Task: estimate the PBE result for InF3 (space group Pm-3m) (-3% biaxial strain in the (110) plane).
Answer: average in-plane stress (tensile positive) -4.531 GPa